| formula | symmetry | functional | magnetization M [μ_B/atom] |
|---|---|---|---|
| triclinic CaLa₉Cr₅Ti₅O₃₀ | P1 | r2SCAN+U | 0.02 |